SiOCH model surface of methylated a-SiO2 (2.8 Si-CH3/nm², 1.4 OH/nm²), reaction O-H* + MoCl5 → O-MoCl4* + HCl, 1.45 nm² slab cell, gas phase at 10 Pa / transition-state theory on r2SCAN+rVV10 (remark: not checked against measurements; one patch of a glass that a learned potential made; the slab may have a lower form) / Arrhenius activation energy of desorption of the gaseous product (250 °C): 0.20 eV / log10 of the prefactor of desorption of the gaseous product in s⁻¹ (250 °C): 14.0 / log10 of the rate constant of desorption of the gaseous product in s⁻¹ (250 °C): 12.1